Calculated properties

## wurtzite-type GaN with scandium on 41.7% of the cation sites, filling adjoining basal planes sequentially, monodomain state, Ga28Sc20N48 cell at its equilibrium lattice parameters
HSE06 results
remark: not checked against measurements
elastic constant C11: 284 GPa
elastic constant C12: 122 GPa
elastic constant C13: 116 GPa
elastic constant C33: 267 GPa
elastic constant C44: 66 GPa

## neutral Ti atom interacting with a neutral Pt atom in vacuum, μ < 0 if Pt is δ−, lowest-energy electronic solution found
scalar-relativistic r2SCAN results
dipole moment (0.3 Å apart): -0.04 D
dipole moment (0.35 Å apart): 1.90 D
dipole moment (0.4 Å apart): -0.72 D
dipole moment (0.45 Å apart): -3.57 D
dipole moment (0.5 Å apart): -1.53 D
dipole moment (0.6 Å apart): -1.47 D